Calculated properties

Crystal	Symmetry	System	Method	Remark	Result
ordered CuAlSe0.5S0.5Te	#5	+3% uniaxial strain along [010]	DFT (r2SCAN)	doubtful	static εr 9.7
IrPt4	#87	-	DFT (r2SCAN)	-	mean density of states in a window of roughly ±0.2 eV centred on EF 1.459 states/eV per atom
Na3AsS4	I-43m	-	MACE-MPA-0 (machine-learned potential)	-	formation energy per atom -0.78 eV per atom
Ca3Hf2O7	#139	-	hybrid DFT (HSE06)	-	atomic volume 13.9 A^3/atom
FrLuTe2	#194	-	DFT (PBEsol)	-	harmonic average of the effective mass of holes over crystal directions 0.357 m_e; Voigt–Reuss–Hill shear modulus 17.82 GPa; VRH Young's modulus 44.76 GPa; elastic stiffness constant C11 49.25 GPa; elastic stiffness constant C12 18.54 GPa
ordered In0.5Ga0.5S	#160	+1% uniaxial strain along [0001], other dimensions held	rVV10	-	lowest ω_opt(Γ) (< 0 if imaginary) 20.47 cm^-1
Zr5MoN6	#164	-	DFT (r2SCAN)	-	computed band gap 0.00 eV
SrCaPt3Zn	#160	+1.5% uniaxial strain along [1-100]	MACE-MPA-0 (machine-learned potential)	without LO-TO splitting	highest Γ-point phonon frequency 200 cm^-1